Simulation summary

OH-terminated monoclinic HfO2(-111) (2.3 terminal and 2.3 bridging OH nm⁻²), reaction O-H* + MoCl5 → O-MoCl4* + HCl (with that O pulled off the surface), A = 1.31 nm² per cell
functional: HSE06-D3(BJ)//r2SCAN+rVV10
remark: r2SCAN+rVV10 missed its lab check on barriers; a lower path may exist; other bonds change too
TS energy relative to separated reactants: -2.21 eV

bare TiN(100) surface, reaction Mo(cht)(CO)3 → C10H7MoO3* + H* (by C-H scission, on the surface's metal atoms; Mo(cht)(CO)3 = tricarbonyl(cycloheptatriene)molybdenum) at a full inhibitor layer of bis(dimethylamino)dimethylsilane (bound by SiMe2(NMe2)2 → SiC4H12N* + C2H6N*; 1.1 per nm²), less one molecule per cell,, supercell area 1.78 nm², p_gas = 10 Pa
functional: transition-state theory on r2SCAN+rVV10
remark: not checked against measurements; with estimated vibrations
log10 of the forward prefactor in s⁻¹ at 250 °C, with the adsorbed state as the initial state: 13.1
log k (base 10, k in s⁻¹) for the surface reaction from the adsorbed state at 250 °C: -0.4

bare W(110), reaction C2H5S* + H2 → C2H6S + H* at a full inhibitor layer of diethyl sulfide (bound by Et2S → C2H5S* + C2H5*; 2.7 per nm²), 1.48 nm² cell
functional: optB88-vdW//r2SCAN+rVV10
remark: r2SCAN+rVV10 missed its lab check on layers' densities and losses; the reference surface relaxed to a lower form
overall reaction energy, separated reactants to separated products: 1.79 eV

amorphous SiO2 with 4.1 OH per nm², reaction CoCp(CO)2 → Co(C5H5)(CO)* + CO (CoCp(CO)2 = dicarbonyl(cyclopentadienyl)cobalt) at a full inhibitor layer of acetic acid (bound by AcOH + OH* → C2H3O2* + H2O; 3.4 per nm²), 1.45 nm² cell
functional: HSE06-D3(BJ)//r2SCAN+rVV10
remark: not checked against measurements; one patch of a glass that a learned potential made; the slab has a lower form
energy change of reaction from isolated reactants to adsorbed products: 1.48 eV
overall reaction energy, separated reactants to separated products: 1.64 eV

amorphous Al2O3 with 7.2 OH per nm², WCl5 adsorbed on a full inhibitor layer of bis(dimethylamino)dimethylsilane (bound by SiMe2(NMe2)2 + H* → SiC4H12N* + C2H7N; 1.8 per nm²), 1.11 nm² cell, gas at 10 Pa
functional: transition-state theory on r2SCAN+rVV10
remark: not checked against measurements; it binds more strongly between the inhibitors; one patch of a glass that a learned potential made; rates may be too high at low temperature; the slab has a lower form; with estimated vibrations
log10 θeq of the intact molecule at 400 °C, neglecting reactions: -7.7

bare Ru(0001), tetraisopropoxohafnium adsorbed on a full inhibitor layer of (dimethylamino)trimethylsilane (bound by SiMe3(NMe2) → SiC5H14N* + ½ H2; 1.9 per nm²), 1.57 nm² cell
functional: transition-state theory on optB88-vdW//r2SCAN+rVV10
remark: not checked against measurements; with estimated vibrations
Arrhenius activation energy for molecular desorption (250 °C): 0.99 eV
decadic logarithm of the molecular desorption rate constant in s⁻¹ at 150 °C: 8.0
decadic logarithm of the molecular desorption rate constant in s⁻¹ at 250 °C: 10.3
decadic logarithm of the molecular desorption rate constant in s⁻¹ at 350 °C: 11.8

bare copper(111), reaction Co(CO)3(NO) → Co(CO)2(NO)* + CO* at a full inhibitor layer of butanethiol (bound by BuSH → C4H9S* + ½ H2; 6.1 per nm²), supercell area 1.48 nm², p_gas = 10 Pa
functional: transition-state theory on rev-vdW-DF2//r2SCAN+rVV10
remark: not checked against measurements; from a constrained structure, not a true saddle; the final products' energy is unknown; the inhibitors move aside, over an unknown barrier; with estimated vibrations
lg(r_net / s⁻¹) per site, competing pathways excluded, T = 150 °C: -43.6
lg(r_net / s⁻¹) per site, competing pathways excluded, T = 250 °C: -35.3
lg(r_net / s⁻¹) per site, competing pathways excluded, T = 350 °C: -29.6

Mo(110) + (2×1)-O(3-fold hollow) at θ = 1/2, reaction C4H9S* → C4H8 + S* + H* at a full inhibitor layer of butanethiol (bound by BuSH → C4H9S* + ½ H2; 5.0 per nm²), A = 1.82 nm² per cell
functional: transition-state theory on optB88-vdW//r2SCAN+rVV10
remark: r2SCAN+rVV10 missed its lab check on layers' densities and losses; with estimated vibrations
Arrhenius activation energy of the forward reaction at 250 °C: 1.27 eV
lg(k_forward/s⁻¹) at 250 °C: 0.8
log kb (base 10, backward reaction, s⁻¹) at 250 °C: 3.3
kB T² d ln k_des/dT for the gaseous product at 250 °C: 0.85 eV
log10 of the rate coefficient for desorption of the gaseous product in s⁻¹ at 250 °C: 9.4